Simulation summary

Within PBEsol, BaAl4 (space group I4/mmm) is found to have a density of 3.533 g/cm³, a mean distance to the nearest neighbour of 2.841 Å, a lattice constant a of 4.528 Å, a lattice constant c of 11.25 Å and a mean distance from the Ba site to its 16 nearest neighbours of 3.539 Å. In the lab, BaAl4 (I4/mmm) shows a density of 3.54 g/cm³ (X-ray density) and a = 4.54, c = 11.16 Å (body-centred tetragonal).
Within PBE, CaZn3Te4 (space group No. 38) is found to have a density of 4.454 g/cm³, a mean distance to the nearest neighbour of 2.718 Å, a lattice constant a of 4.493 Å, a lattice constant b of 10.96 Å, a lattice constant c of 11.30 Å and a mean distance from the Te site to its 4 nearest neighbours of 2.791 Å.
PbTiO3 (space group No. 221) was studied in LDA, where its density equals 8.593 g/cm³, its mean distance to the nearest neighbour equals 2.103 Å, its lattice constant a equals 3.883 Å and its mean distance from the Ti site to its 6 nearest neighbours equals 1.942 Å. As measured, it has a = 3.96 Å (cubic perovskite). As measured, PbTiO3 (P4mm) has a density of 7.9 g/cm³ (single crystal).
InGaCuO4 (space group No. 160) was studied in PBEsol, where its density equals 6.392 g/cm³, its mean distance to the nearest neighbour equals 1.972 Å, its lattice constant a equals 3.381 Å, its lattice constant c equals 24.58 Å and its mean distance from the Cu site to its 4 nearest neighbours equals 1.972 Å.
AgZn (space group No. 123) (optimized from a Cmmm geometry) was studied in PBEsol, where its density equals 9.487 g/cm³, its mean distance to the nearest neighbour equals 2.703 Å, its lattice constant a equals 3.048 Å, its lattice constant c equals 3.265 Å and its shortest distance from Ag to another atom equals 2.703 Å.
Within rev-vdW-DF2, SnGeSe2 (space group No. 129) is found to have a density of 5.574 g/cm³, a mean distance to the nearest neighbour of 2.799 Å, a lattice constant a of 5.031 Å, a lattice constant c of 8.223 Å and a mean distance from the Se site to its 4 nearest neighbours of 2.799 Å.
SbNbBi2I2 (space group P-6m2) was studied in PBE+D3(BJ), where its density equals 8.633 g/cm³, its mean distance to the nearest neighbour equals 3.068 Å, its lattice constant a equals 3.621 Å, its lattice constant c equals 15.02 Å and its mean distance from the Nb site to its 6 nearest neighbours equals 2.969 Å.
Within PBEsol, PbZrO3 (space group No. 99) is found to have a density of 7.986 g/cm³, a mean distance to the nearest neighbour of 2.130 Å, a lattice constant a of 4.114 Å and a mean distance from the Zr site to its 5 nearest neighbours of 2.061 Å. Measurements on PbZrO3 (Pbam) find a density of 8.3 g/cm³.